Calculated properties

Task: estimate the optB88-vdW result for trigonal HfNb2CN2 (space group P3m1, trigonal).
Answer: average volume per atom 11 Å3/atom